Computed values

* half-Heusler MnIrSb, +2.25% equibiaxial strain in (111), other strain components zero: PBEsol mean distance to the nearest neighbour 2.628 Å, shortest distance from Mn to its first shell of neighbours 2.622 Å, longest distance from Mn to its first shell of neighbours 2.660 Å
* AlCuAsI, freestanding sheet, in-plane strain: +2.4%, biaxial: PBE density of states within about 0.2 eV of the Fermi level 0.549 states/eV per atom, energy relative to the unstrained cell 7.087 meV/atom, mean in-plane stress, positive in tension 1.226 N/m
* wurtzite CdSe [P6₃mc, hexagonal]: bond-order (force field) (remark: without LO-TO splitting) highest zone-center phonon frequency 228 cm-1
* Ta₂ScLaO₈ [P2, monoclinic]: PBE (remark: doubtful: it includes the strain energy of another functional's geometry) formation energy -3.14 eV/atom